At the rVV10 level, neutral $\mathrm{Ti_{Nb}}$ in TiNbSi$_4$ (No. 22) (36-atom cell) shows a density of states within about 0.4 eV of the Fermi energy of 0.280 states/eV per atom.
According to PBEsol, $\mathrm{Mo_{Ru}}$ (next to 7 Al, 2 Co, 2 Cu and 3 Ru) in Ru$_4$Co$_2$Cu$_2$Al$_7$ (No. 8) (25% Mo) has a density of states within about 0.4 eV of the Fermi energy of 0.646 states/eV per atom, an electron spin polarization in an energy window around E$_F$ of -25.01 %, a M$_{tot}$ per cell of 2.272 μ_B and a max. atomic spin moment m$_s$ of 1.240 μ_B.
According to PBE, Cu substituting for Co (next to 8 Co and 4 Ta) in TaNbCo6 (P4/mmm) (4.17% Cu) (remark: doubtful: the average over energy may be far from the value at the Fermi level itself, and can even change the other way) has a density of states within about 0.4 eV of the Fermi energy of 1.041 states/eV per atom.
At the LDA level, neutral $\mathrm{Vac_{V}}$ in VSnO$_4$ (No. 65) (24-atom cell) (remark: doubtful) shows a density of states within about 0.4 eV of the Fermi energy of 0.192 states/eV per atom.
At the PBEsol level, $\mathrm{Cl_{N}}$ (site 1 of 3) in Ti$_3$Hf$_2$C$_2$N$_3$ (No. 160) (16.7% Cl) shows a density of states within about 0.4 eV of the Fermi energy of 0.405 states/eV per atom.
According to PBE+rVV10L, $\mathrm{Ta_{Mo}}$ in TiMoSi (No. 46) (12.5% Ta) has a density of states within about 0.4 eV of the Fermi energy of 0.753 states/eV per atom.
According to LDA, rock salt NbC (No. 225) has a density of states within about 0.4 eV of the Fermi energy of 0.364 states/eV per atom.
At the PBEsol level, neutral $\mathrm{V_{O}}$ in calcite-type FeCO$_3$ (30-atom cell) (remark: doubtful) shows a density of states within about 0.4 eV of the Fermi energy of 0.475 states/eV per atom and an electron spin polarization in an energy window around E$_F$ of -99.60 %.
According to LDA, HfTaNb$_2$N$_4$ (No. 25) has a density of states within about 0.4 eV of the Fermi energy of 0.300 states/eV per atom.
At the r²SCAN level, a neutral In vacancy in Pt5InPb (P4/mmm) (28-atom cell) (remark: doubtful) shows a density of states within about 0.4 eV of the Fermi energy of 0.625 states/eV per atom.
At the PBEsol level, Mg$_{17}$InAl$_3$Sn$_3$ (No. 5) shows a density of states within about 0.4 eV of the Fermi energy of 0.426 states/eV per atom.
According to PBE, Hf$_3$Zr$_2$N$_5$ (No. 12) has a density of states within about 0.4 eV of the Fermi energy of 0.318 states/eV per atom.
According to PBE+D2, Mg$_5$Ge (No. 155) (remark: doubtful) has a density of states within about 0.4 eV of the Fermi energy of 0.470 states/eV per atom.
According to LDA, LiAg2In2 (R-3m) has a density of states within about 0.4 eV of the Fermi energy of 0.258 states/eV per atom.
At the PBEsol level, $\mathrm{Al_{Os}}$ in hexagonal close-packed Os (1 in 36) (remark: doubtful) shows a density of states within about 0.4 eV of the Fermi energy of 0.612 states/eV per atom.
According to r²SCAN+D4, a neutral Li vacancy in LiC6 (P6/mmm) (42-atom cell) (remark: doubtful) has a density of states within about 0.4 eV of the Fermi energy of 0.156 states/eV per atom.
At the r²SCAN level, neutral $\mathrm{W_{i}}$ in Hf$_3$WAl$_2$C$_2$ (No. 156) (32-atom cell) shows a density of states within about 0.4 eV of the Fermi energy of 0.392 states/eV per atom.
According to r²SCAN, SnBiSbTe4 (C2/m) has a density of states within about 0.4 eV of the Fermi energy of 0.374 states/eV per atom.
At the r²SCAN level, neutral $\mathrm{Pt_{Si}}$ (next to 2 Pt, 3 Si, 1 Ti and 4 Zr) in Zr$_2$TiPtSi$_4$ (No. 6) (32-atom cell) (remark: doubtful: the average over energy may be far from the value at the Fermi level itself, and can even change the other way) shows a density of states within about 0.4 eV of the Fermi energy of 0.523 states/eV per atom.
At the PBEsol level, Ti substituting for Hf in HfZrW4 (F-43m) (1 in 4) shows a density of states within about 0.4 eV of the Fermi energy of 0.493 states/eV per atom.
At the AM05 level, Ni$_3$Sn (No. 59) shows a density of states within about 0.4 eV of the Fermi energy of 0.784 states/eV per atom.
According to PBEsol, $\mathrm{Al_{Ge}}$ (next to 4 Ge) in Ge$_3$Sn (No. 115) (16.7% Al) has a density of states within about 0.4 eV of the Fermi energy of 0.341 states/eV per atom.
At the PBEsol level, Pd$_2$Si (No. 189) shows a density of states within about 0.4 eV of the Fermi energy of 0.205 states/eV per atom.
According to r²SCAN, Pt$_9$AuHg$_2$P$_2$ (No. 8) (far pair) has a density of states within about 0.4 eV of the Fermi energy of 0.319 states/eV per atom and a defect–defect interaction energy (negative if attractive) of 0.434 eV.